the gas-phase dissociative electron attachment e⁻ + n-C3F7I → CF3CF2CFI + F⁻, parent molecule: heptafluoro-1-iodopropane by r2SCAN-D4//ωB97X-D3(BJ) (remark: not checked against measurements) => thermodynamic threshold energy at 0 K 1.40 eV
the gas-phase dissociative electron attachment e⁻ + SiFClBr → SiFCl⁻ + Br by ωB97M-V//ωB97X-D3(BJ) (remark: not checked against measurements) => thermodynamic threshold energy at 0 K 1.16 eV
electron-impact ion-pair formation from gas-phase TiCl₃(OH) yielding TiCl₃⁺ and OH⁻ by CCSD(T)//ωB97X-D3(BJ) (remark: not checked against measurements; some of this molecule's thresholds have a large triples correction) => thermodynamic threshold energy at 0 K 11.62 eV
gas-phase dissociative ionization e⁻ + SnH3(vinyl) → SnH3⁺ + C2H3 + 2 e⁻ by CCSD(T)//ωB97X-D3(BJ) (remark: not checked against measurements) => thermodynamic threshold energy at 0 K 10.86 eV
W(CO)₄(N₂)⁻ + CO channel of dissociative attachment to W(CO)₅(N₂) in the gas phase by ωB97M-V//ωB97X-D3(BJ) (remark: not checked against measurements) => thermodynamic threshold energy at 0 K -0.04 eV
NiF⁻ + OH channel of dissociative attachment to NiF(OH) in the gas phase by CCSD(T)//ωB97X-D3(BJ) (remark: not checked against measurements; a ground state's spin is unsure; an electronic state is unsure) => thermodynamic threshold energy at 0 K 2.82 eV
gas-phase dissociative electron attachment e⁻ + triazole → C2H2N3 (SMILES C1=NC=N[N]1) + H⁻, parent molecule: 1,2,4-triazole by ωB97M-V//ωB97X-D3(BJ) (remark: not checked against measurements) => thermodynamic threshold energy at 0 K 3.87 eV
gas-phase dissociative ionization e⁻ + AlCl3(NMe3) → AlCl2(NMe3) + Cl⁺ + 2 e⁻ by ωB97M-V//ωB97X-D3(BJ) (remark: not checked against measurements) => thermodynamic threshold energy at 0 K 18.52 eV
gas-phase dissociative electron attachment e⁻ + AlH(SiMe3) → Al(SiMe3) + H⁻ by ωB97M-V//ωB97X-D3(BJ) (remark: not checked against measurements) => thermodynamic threshold energy at 0 K 1.46 eV
the gas-phase dissociative electron attachment e⁻ + MoCp(OMe) → MoCp + OCH3⁻ by B2GP-PLYP-D3(BJ)//ωB97X-D3(BJ) (remark: not checked against measurements) => thermodynamic threshold energy at 0 K 3.63 eV
gas-phase dissociative electron attachment e⁻ + SiEt(OMe) → Si(OMe) + C2H5⁻ by CCSD(T)//ωB97X-D3(BJ) (remark: not checked against measurements) => thermodynamic threshold energy at 0 K 3.19 eV
P(SiH₃)⁻ + SiH₃ channel of dissociative attachment to P(SiH₃)₂ in the gas phase by PBE0-D3(BJ)//ωB97X-D3(BJ) (remark: not checked against measurements) => thermodynamic threshold energy at 0 K 1.29 eV
reaction FSO₃H(g) + e⁻ → HOSFO(g) + O⁻(g), parent molecule: fluorosulfonic acid by CCSD(T)//ωB97X-D3(BJ) (remark: not checked against measurements) => thermodynamic threshold energy at 0 K 2.93 eV
the gas-phase dissociative electron attachment e⁻ + MoO2(OEt) → MoO(OEt)⁻ + O by ωB97M-V//ωB97X-D3(BJ) (remark: not checked against measurements) => thermodynamic threshold energy at 0 K 5.16 eV
gas-phase ion-pair formation e⁻ + SiH(NMe2) → SiH⁺ + NMe2⁻ + e⁻ by r2SCAN-D4//ωB97X-D3(BJ) (remark: not checked against measurements) => thermodynamic threshold energy at 0 K 11.66 eV
process e⁻ + Ni(CO)(PF₃) → Ni(CO) + PF₃⁻ (dissociative attachment, gas phase) by B2GP-PLYP-D3(BJ)//ωB97X-D3(BJ) (remark: not checked against measurements) => thermodynamic threshold energy at 0 K 2.11 eV
TaHCl₂⁻ formation by electron attachment to gas-phase TaH₂Cl₂ with loss of a neutral hydrogen atom by ωB97M-V//ωB97X-D3(BJ) (remark: not checked against measurements; a ground state's spin is unsure) => thermodynamic threshold energy at 0 K 1.91 eV
electron-impact ion-pair formation from gas-phase Hf(NCO)₄ yielding Hf(NCO)₃⁺ and NCO⁻ by B2GP-PLYP-D3(BJ)//ωB97X-D3(BJ) (remark: not checked against measurements) => thermodynamic threshold energy at 0 K 9.30 eV
dipolar dissociation (DD) channel e⁻ + SnF₄(CO) → F⁻ + [SnF₃(CO)]⁺ + e⁻ (gas phase) by B2GP-PLYP-D3(BJ)//ωB97X-D3(BJ) (remark: not checked against measurements) => thermodynamic threshold energy at 0 K 10.07 eV
reaction TaF₂Cl₂(g) + e⁻ → TaF₂Cl(g) + Cl⁻(g) by r2SCAN-D4//ωB97X-D3(BJ) (remark: not checked against measurements) => thermodynamic threshold energy at 0 K 0.85 eV
gas-phase dissociative ionization e⁻ + HfF4(py) → HfF3(py)⁺ + F + 2 e⁻, py: pyridine by ωB97M-V//ωB97X-D3(BJ) (remark: not checked against measurements) => thermodynamic threshold energy at 0 K 12.21 eV
gas-phase dissociative ionization e⁻ + GeHMe → GeMe + H⁺ + 2 e⁻ by r2SCAN-D4//ωB97X-D3(BJ) (remark: not checked against measurements) => thermodynamic threshold energy at 0 K 16.43 eV
dipolar dissociation (DD) channel e⁻ + Si(SiH₃)F → F⁻ + [Si(SiH₃)]⁺ + e⁻ (gas phase) by PBE0-D3(BJ)//ωB97X-D3(BJ) (remark: not checked against measurements) => thermodynamic threshold energy at 0 K 10.32 eV
the gas-phase dissociative ionization e⁻ + AlCl2(NCO) → AlCl(NCO) + Cl⁺ + 2 e⁻ by r2SCAN-D4//ωB97X-D3(BJ) (remark: not checked against measurements) => thermodynamic threshold energy at 0 K 17.96 eV